Simulation summary

LiSrGaN2 (space group P21/c) by HSEsol => theoretical bandgap 3.21 eV